At the RPBE level, the jump of one host Ni atom into a neighboring Ni vacancy in Ni2Si (space group Pnma) (2.54 Å jump with fractional vector -0.29, -0.5, 0.15, from the 4c Ni site whose nearest neighbor is Si at 2.32 Å to the 4c Ni site whose nearest neighbor is Si at 2.29 Å) (remark: not checked against measurements) shows a forward hop barrier of 0.81 eV and a reverse migration barrier of 0.80 eV.
At the r²SCAN+rVV10 level, polar orthorhombic Hf$_{0.5}$Zr$_{0.5}$O$_{2}$ doped with 6.25% Sc (cation-site basis) with both compensating (1.56%) and uncompensated (3.12%) vacancies on the O sites (0 GPa, Hf$_{15}$Zr$_{15}$Sc$_{2}$O$_{61}$ quasirandom supercell, single configuration) shows a cell volume divided by the number of cation sites of 33.38 Å³ and an average anion off-centring along the polar direction, relative to the fluorite sites of 0.278 Å.
At the r2SCAN level, an In atom (bonded to 6 O; 3.06 Å from the defect) at interstitial H (charge -1; as H on metal; nearest metals In at 1.9 Å, In at 1.9 Å, In at 3.0 Å, In at 3.1 Å and In at 3.4 Å) in amorphous In-Zn-O with In:Zn = 2:1 (remark: not checked against measurements; a learned potential made the glass; the structure isn't a minimum in HSE06; usually not the lowest form at this charge; without the cell's charged background, about 0.2 eV higher per unit of positive charge; with the core hole its sign may differ) shows an initial-state chemical shift of the In 1s binding energy from its mean in the defect-free film of 0.07 eV and an initial-state contribution to the In 1s binding energy shift, referenced to the same atom with no defect present of 0.02 eV.
At the PBEsol on r²SCAN geometries level, P replacing Mo at the peak of the γ-surface path for a 1/2[1$\bar{1}$1] displacement on (110) in Mo (space group No. 229) (remark: not checked against measurements; the reference site may not be converged) shows a segregation energy at the site closest to the fault plane (negative = bound) of -0.922 eV.